Calculated properties

strontium mononitride (C2/m), P dopant on a N site (P_N) (6-fold site), on 1 of 16 sublattice sites
functional: SevenNet-l3i5 (machine-learned potential)
substitution energy E_sub: -0.35 eV

YS, (001) film, about 11 Å thick, with Gd for the outermost Y
functional: GGA-PBEsol
DOS near EF (about ±0.2 eV): 0.933 states/eV per atom
near-EF spin polarization: -48.99 %
maximum local spin moment: 6.788 Bohr magnetons

Pb4Cd2S3Se3(010) (C2/m), 18.5 Å slab
functional: HISS+SOC
theoretical band gap: 0.80 eV

MnFe5PdNi3 (P4mm), Mo substituting for Fe (site 2 of 5), 20% Mo
functional: r²SCAN
a-axis lattice constant: 2.616 angstrom
c-axis length: 18.21 angstrom
⟨dNN⟩ (dopant site, 12-fold coordination): 2.638 angstrom
relative change in volume per atom: 2.831 %

PtAg (Pmmn)
functional: HSEsol+SOC
theoretical band gap: 0.00 eV

LaCo2 (Fd-3m)
functional: GGA-PBEsol
remark: doubtful
DOS near EF (about ±0.4 eV): 1.353 states/eV per atom
near-EF spin polarization: -31.62 %
maximum local spin moment: 0.372 Bohr magnetons

MgCd3Hg2Te6 (P3m1)
functional: HSE
theoretical widest band gap in the vicinity of the Fermi level: 0.852 eV
theoretical energy gap between occupied and unoccupied states: 0.852 eV

MgCd7Se6Te2 (C2), neutral Li in an interstitial position (Li_i), 32-atom simulation cell
functional: HSE
remark: doubtful: the k-mesh, or the interpolation on it, may be too coarse
theoretical widest band gap in the vicinity of the Fermi level: 1.429 eV